formula; case; method; remark; smallest bond length between C of the adsorbate and Ir of the surface [angstrom]; smallest bond length between O of the adsorbate and Ir of the surface [angstrom]; largest C-H bond length inside the adsorbate [angstrom]; C–C bond length in the adsorbate [angstrom]; internal C-O bond length of the adsorbate [angstrom]; internal O-H bond length of the adsorbate [angstrom]
CH3CHOH* on Cl-precovered Ir(111), 7.8 Cl nm⁻²; supercell area of 1.03 nm²; rev-vdW-DF2; the search may have missed a lower arrangement of the layer; 2.13; 2.14; 1.11; 1.51; 1.48; 1.01